Computed values

Compound	Space group	System	Method	Result
PbSn4S5	I4/mmm, #139	-2% strain applied along the [110] axis	DFT-LDA	strain energy 5.322 meV atom⁻¹; stress along the uniaxial loading direction (positive for tension) -3.739 GPa
ordered Ge0.125Si0.875	Pmm2, #25	applied [100]–[010] shear of +3%	GFN1-xTB (tight binding)	strain energy 2.063 meV atom⁻¹; stress in shear 0.989 GPa